Calculated properties

GGA-PBEsol run on lutetium polonide [P63/mmc] (remark: doubtful) finished: mean Fermi velocity = 4.175 10⁵ m/s
r²SCAN run on HfPd [P4/nmm], (110)-plane biaxial strain: +1.5% (remark: doubtful) finished: mean Fermi velocity = 2.519 10⁵ m/s
HSE run on AgCu [P4/mmm], -1% uniaxial strain along [100] (remark: doubtful) finished: mean Fermi velocity = 15.08 10⁵ m/s
OFR2 run on Ca2Rh [I4/mmm] (remark: doubtful) finished: mean Fermi velocity = 5.951 10⁵ m/s
OFR2 run on RbDyO2 [R-3m] finished: mean Fermi velocity = 0.574 10⁵ m/s, spin polarisation near the Fermi level = -100 %, largest spin moment on one atom = 4.763 μB
GGA-PBEsol run on NbSe [P4/nmm] (remark: doubtful) finished: mean Fermi velocity = 3.895 10⁵ m/s
GGA-PBEsol run on MgGa2 [I4/mmm] (remark: doubtful) finished: mean Fermi velocity = 10.95 10⁵ m/s
SOGGA11 run on Ni3Ga [I4/mmm], uniaxially strained by -1.5% along [110] finished: mean Fermi velocity = 1.634 10⁵ m/s, energy relative to the unstrained cell = 1.487 meV/atom, uniaxial stress, positive in tension = -1.875 GPa
LDA run on SnGe [C2/m] (remark: doubtful) finished: mean Fermi velocity = 8.620 10⁵ m/s
r²SCAN run on RuIrCuZn [F-43m], in the FeIrCuZn lattice finished: mean Fermi velocity = 2.371 10⁵ m/s
GGA-PBEsol run on Pb2TeSe [P4/mmm] (remark: doubtful) finished: mean Fermi velocity = 4.268 10⁵ m/s
HSE run on AuPTe [Cm], +2.4% [010] uniaxial strain, lateral dimensions fixed (remark: doubtful) finished: mean Fermi velocity = 7.574 10⁵ m/s
GGA-PBEsol run on PdNiIn2 [P3m1] (remark: doubtful) finished: mean Fermi velocity = 3.663 10⁵ m/s
LDA run on 3R-niobium disulphide [R3m] finished: mean Fermi velocity = 2.550 10⁵ m/s
GGA-PBEsol run on iron monosilicide [Pm-3m], uniaxially strained by -0.5% along [001] (remark: doubtful) finished: mean Fermi velocity = 1.662 10⁵ m/s
r2SCAN+rVV10 run on WCo2Ni [P4/mmm], +2.4% [001] uniaxial strain, lateral dimensions fixed finished: mean Fermi velocity = 2.426 10⁵ m/s
HSE run on PdSe [P63/mmc] (remark: doubtful) finished: mean Fermi velocity = 5.591 10⁵ m/s
LAK run on NbN [Fm-3m] finished: mean Fermi velocity = 8.649 10⁵ m/s
r²SCAN run on La2CoAg [R-3m] (remark: doubtful) finished: mean Fermi velocity = 3.701 10⁵ m/s
LDA run on MgAg2Sn [P4/mmm] (remark: doubtful) finished: mean Fermi velocity = 10.22 10⁵ m/s
SCAN+rVV10 run on SiPd2 [I4/mmm] (remark: doubtful) finished: mean Fermi velocity = 8.393 10⁵ m/s
GAM run on CsCl-type PdIn, (110)-plane biaxial strain: +3.6% (remark: doubtful) finished: mean Fermi velocity = 9.835 10⁵ m/s
LAK run on L12 Ni3Sn [Pm-3m], +2.4% uniaxial strain along [001] finished: mean Fermi velocity = 1.542 10⁵ m/s
GGA-PBEsol run on BaSn2 [P6/mmm] (remark: doubtful) finished: mean Fermi velocity = 5.474 10⁵ m/s
MS-PBEl run on L12 VRh3, (001)-plane biaxial strain: -1.6% finished: mean Fermi velocity = 5.185 10⁵ m/s, energy relative to the unstrained cell = 13.00 meV/atom, mean in-plane stress, positive in tension = -8.306 GPa
LDA run on palladium(II) sulfide [P63/mmc], (0001)-plane biaxial strain: +2% (remark: doubtful) finished: mean Fermi velocity = 3.800 10⁵ m/s
r²SCAN run on TiMoRu2 [P4/mmm] finished: mean Fermi velocity = 4.531 10⁵ m/s
r²SCAN run on AgSbO2 [R-3m] finished: mean Fermi velocity = 3.147 10⁵ m/s
LAK run on CdZr2Mo [P4/mmm] (remark: doubtful) finished: mean Fermi velocity = 3.426 10⁵ m/s
HSE run on Sr2CoGe [R3m], uniaxially strained by -1% along [0001] (remark: doubtful) finished: mean Fermi velocity = 3.772 10⁵ m/s
MS-PBEl run on RhPd3 [Pmmm] finished: mean Fermi velocity = 2.376 10⁵ m/s
HSE12 run on IrPd3 [Pm-3m] (remark: doubtful) finished: mean Fermi velocity = 6.634 10⁵ m/s